{"compound": "Mo(CO) adsorbed on the Si-terminated (112) surface of tetragonal MoSi2", "method": "rev-vdW-DF2", "nearest-neighbour Mo_ads–Si_surf distance [angstrom]": 2.46, "nearest-neighbour distance from adsorbate Mo to surface Mo [angstrom]": 3.25, "Mo-C bond length of the adsorbed species [angstrom]": 2.02, "C-O bond length of the adsorbed species [angstrom]": 1.16}